Task: estimate the DFT-HSE06 result for RuOsSb4 (ruthenium osmium antimonide) (P2/m).
Answer: theoretical least direct gap 1.17 eV, theoretical band gap with spin-orbit coupling 0.63 eV and theoretical least direct gap with spin-orbit coupling 1.19 eV

Task: estimate the DFT-r2SCAN result for Ra2PdO4 (I4/mmm).
Answer: colour CIELAB (L*) 63, colour CIELAB (a*) 4, colour CIELAB (b*) 33 and colour CIELAB (C*) 33